Mg3BN3 [P63/mmc]
functional: MACE-MPA-0 (machine-learned potential)
E_f: -0.9 eV atom⁻¹

TiZrCu [I4mm]
functional: HSE06
remark: doubtful: it includes the strain energy of another functional's geometry
E_f: -0.1 eV atom⁻¹

NiRu [P4/mmm]
functional: PET-OMat-S (machine-learned potential)
E_f: 0.2 eV atom⁻¹

Al1 O4 Ta1 [Cmmm]
functional: LDA
E_f: -3.3 eV atom⁻¹

BiIn2SbTe6 [Cm]
functional: r²SCAN+D3(BJ)
E_f: -0.3 eV atom⁻¹

Hf2ZrCN2 [I4mm]
functional: vdW-DF3-opt1
E_f: -1.8 eV atom⁻¹

BaSrLi [I4mm]
functional: HSE06
E_f: 0.0 eV atom⁻¹

Ca2 Sb2 Sr1 [P3̄m1]
functional: HSE06
E_f: -1.2 eV atom⁻¹

Bi1 S2 Ti1 [P6̄m2]
functional: HSE06
E_f: -1.1 eV atom⁻¹

As1 In3 Sb2 [P3m1]
functional: HSE06
remark: doubtful: it includes the strain energy of another functional's geometry
E_f: -0.3 eV atom⁻¹

AgAlSiS4 [I-4]
functional: MACE-MPA-0 (machine-learned potential)
E_f: -0.7 eV atom⁻¹

Al4PAs2Sb [I-4]
functional: SevenNet-0+D3(BJ) (machine-learned potential)
E_f: -0.4 eV atom⁻¹

Mg1 Y1 Zn1 [P6̄2m]
functional: LDA
E_f: -0.1 eV atom⁻¹

Al1 Ir2 Y1 Zr1 [I4̄m2]
functional: r2SCAN
E_f: -0.9 eV atom⁻¹

ordered Mg₀.₂₅Hg₀.₇₅O [I4/mmm]
functional: PBEsol+D3(BJ)
remark: doubtful: it includes the strain energy of another functional's geometry
E_f: -0.9 eV atom⁻¹

Al1 In1 O4 Zn1 [R3m]
functional: r2SCAN
E_f: -2.3 eV atom⁻¹

CsCaScF6 [P-6]
functional: LDA
remark: doubtful: it includes the strain energy of another functional's geometry
E_f: -3.8 eV atom⁻¹

I6 Si2 V1 [C2/m]
functional: r2SCAN
remark: doubtful: it includes the strain energy of another functional's geometry
E_f: -0.5 eV atom⁻¹

Au2 Mg1 O4 Si1 [C2/m]
functional: r2SCAN
E_f: -1.8 eV atom⁻¹

ZrMoSe3Te [P3m1]
functional: revTPSS
remark: doubtful: it includes the strain energy of another functional's geometry
E_f: -0.8 eV atom⁻¹

Ga2 Sc1 [Cmcm]
functional: r2SCAN
E_f: -0.5 eV atom⁻¹

Al3 B4 N1 P6 [R3m]
functional: PBEsol
E_f: -0.4 eV atom⁻¹

Cu1 Mn1 Pt1 Sc1 [F4̄3m]
functional: PBEsol
E_f: -0.4 eV atom⁻¹

Cs2 H4 Pt1 [I4/mmm]
functional: PET-MAD-S 1.6 (machine-learned potential)
E_f: -0.5 eV atom⁻¹

Al4 Au4 Nb3 V1 [C2/m]
functional: r2SCAN
E_f: -0.3 eV atom⁻¹

N3 Sc1 V2 [Immm]
functional: RPA@r²SCAN
E_f: -1.4 eV atom⁻¹

ordered Hf₁.₅Zr₀.₅CN [Cmmm]
functional: r2SCAN
E_f: -1.6 eV atom⁻¹

Au4 H4 S1 Se3 [Cm]
functional: HSE06+D3(BJ)
E_f: 0.0 eV atom⁻¹

Mo1 Si6 V1 W1 [Fmm2]
functional: r2SCAN
E_f: -0.4 eV atom⁻¹

Al1 As1 Ga2 S3 [Cm]
functional: LDA
E_f: -0.8 eV atom⁻¹

B1 N1 Zr3 [R3̄]
functional: PBEsol
E_f: -1.0 eV atom⁻¹

ordered Sr₀.₅Ca₀.₅Al₂O₄ [Pm]
functional: r2SCAN
E_f: -3.3 eV atom⁻¹